{"formula": "(010) ordered Ga0.6Al0.4P0.8Sb0.2 surface", "sg": "Cm", "case": "3.9-Å-thick slab", "xc": "PBEsol", "CBM depth below vacuum [eV]": 3.81}
{"formula": "Ca2Ir4ZnP3", "sg": "P-4m2", "case": "neutral Zn-on-P antisite (5-fold site), 30-atom cell, from the pure elements", "xc": "SevenNet-l3i5 (machine-learned potential)", "formation enthalpy [eV]": 1.26}
{"formula": "(010) ordered Hg0.5Zn0.5Se0.5Te0.5 surface", "sg": "Pmn21", "case": "8.7-Å-thick slab", "xc": "N12-SX", "computed band gap [eV]": 1.69}
{"formula": "Nb4B2SnGe", "sg": "P-6m2", "xc": "PBEsol", "formation energy [eV atom⁻¹]": -0.53}
{"formula": "Ba2CuF6", "sg": "Cmce", "case": "neutral F vacancy (12-fold site), 36-atom cell", "xc": "r2SCAN", "average outward breathing displacement of the defect's nearest neighbours [Å]": -0.073, "maximum atomic displacement in the host lattice [Å]": 0.374}
{"formula": "In2GaTeSe2", "case": "neutral V(Ga) defect (next to 1 In and 3 Te) in a sheet, simulation box of 36 atoms", "xc": "HSEsol", "computed widest DOS gap near the Fermi level EF [eV]": 1.357, "net spin magnetic moment per cell [Bohr magnetons]": 1, "largest local magnetic moment (spin contribution) [Bohr magnetons]": 0.456}
{"formula": "(110) TaNi5 surface", "sg": "C2/m", "case": "12.8-Å-thick slab", "xc": "r²SCAN+rVV10", "computed band gap [eV]": 0.00}
{"formula": "RhCo", "sg": "P-3m1", "case": "(10-10) surface, 11.3 Å film", "xc": "HSE06", "total magnetic moment per atom [Bohr magnetons per atom]": 1.46}